Crystal, Symmetry, Case, Method, Remark, Result
ScAgGa (11-20) surface, "P6_3/mmc, No. 194", 6.7 Å thick film, GGA-PBEsol, -, DOS within ~0.2 eV of EF 0.931 states/eV per atom
NbVMn2, -, "(110)-oriented film, around 10 Å in thickness", rev-vdW-DF2, -, DOS within ~0.2 eV of EF 0.850 states/eV per atom
Ca3BPO3, "P6_3/mmc, No. 194", "Se substituting for P (Se_P), on 1 of 6 sublattice sites", r²SCAN+rVV10, "doubtful: the moment doesn't fit the electron count, so bands are partly filled on this k-mesh", total spin magnetic moment of the cell 0.889 μ_B; maximum local spin moment 0.026 μ_B
Sc6RuGa2, "P-62m, No. 189", -, GGA-PBEsol, -, DOS within ~0.2 eV of EF 1.143 states/eV per atom
YScMn2CSi2, Cm, "(010) surface, 3.7 Å film", r²SCAN+rVV10, -, surface energy 2.05 J/m^2
BaSr2Fe3O9, "P-3m1, No. 164", -, HSE06, -, computed band gap 0.00 eV
TiTa2NbC3, "R3m, No. 160", "neutral vacancy on the C sublattice (V_C) (next to 3 Nb and 3 Ta), supercell of 28 atoms", mBEEF, -, DOS within ~0.4 eV of EF 0.520 states/eV per atom
Y3ScIn4, P4/mmm, "(110) surface, 5.1 Å film", HSE06, -, WF 3.59 eV
Mg2CuNiGe2, -, "(010)-oriented film, ~12 Å slab cut parallel to {001} of the tetragonal parent structure, with Zn occupying the outermost Mg sites", r²SCAN, -, WF 4.44 eV
NbV3Cu8, C2/m, -, PET-OMat-S (machine-learned potential), -, atomic volume 12.7 Å^3/atom
Rh2O3(II)-type iron sesquioxide, "Pbcn, No. 60", "Ni substituting for Fe (Ni_Fe), on 1 of 16 sublattice sites", GGA-PBEsol, doubtful, DOS within ~0.4 eV of EF 0.749 states/eV per atom; spin polarization around the Fermi energy -81.62 %; total spin magnetic moment of the cell 14 μ_B; maximum local spin moment 0.918 μ_B
BaSnS3 (0 1 0) surface, "Pnma, No. 62", 7.9 Å thick film, r²SCAN, -, computed min. direct gap 1.694 eV
Y2CI2, -, "Hf substituting for Y (Hf_Y) in a sheet, on 1 of 14 sublattice sites", HSE06, -, computed width of the largest electronic gap close to EF 1.155 eV; computed energy gap between occupied and unoccupied states 0.000 eV
ZrMoSeTe3, "P3m1, No. 156", "Sb substituting for Te (Sb_Te) (site 3 of 3), on 1 of 12 sublattice sites", OFR2, doubtful: it includes the strain energy of another functional's geometry, ΔE_sub 1.31 eV
rock-salt scandium monosulphide, "Fm-3m, No. 225", "vanadium substituting for Sc, on 1 of 16 sublattice sites", HSE06, -, DOS within ~0.4 eV of EF 0.380 states/eV per atom; spin polarization around the Fermi energy -3.99 %; total spin magnetic moment of the cell 2.327 μ_B; maximum local spin moment 2.545 μ_B
Y10In3Sn3, "P-62m, No. 189", "neutral vacancy on the Y sublattice (V_Y) (next to 3 In, 3 Sn and 2 Y), supercell of 32 atoms", GGA-PBEsol, -, DOS within ~0.4 eV of EF 1.027 states/eV per atom
Sr3Al2SnO9, "P-3m1, No. 164", -, r²SCAN, -, DOS within ~0.4 eV of EF 0.569 states/eV per atom
ordered InP0.5As0.5, "Pmm2, No. 25", "neutral vacancy on the P sublattice (V_P) (site 2 of 3), 32-atom supercell, referenced to the pure elements", r²SCAN, doubtful, defect formation energy 2.60 eV
AgZn2AlTe4, "I-42m, No. 121", "Ga substituting for Al (Ga_Al), on 1 of 4 sublattice sites", SevenNet-l3i5 (machine-learned potential), -, ΔE_sub 0.34 eV
Co3PdNi, Cmcm, "(001) surface, 4.0 Å film", GGA-PBEsol, -, WF 5.07 eV
Ga5AlN3As3 (10-10) surface, "P31m, No. 157", 10.7 Å thick film, r²SCAN+SOC, -, computed min. direct gap 0.386 eV
YCd2BiO6, R3, "neutral O interstitial, 30-atom cell", DD-r²SCANH, doubtful, computed width of the largest electronic gap close to EF 2.762 eV
RbK2P, Fm-3m, "(110) surface, 14.0 Å film", r²SCAN, -, surface energy 0.33 J/m^2
UOF4, R3m, "neutral O vacancy, 36-atom cell", GGA-PBEsol, -, total spin magnetic moment of the cell 2 μ_B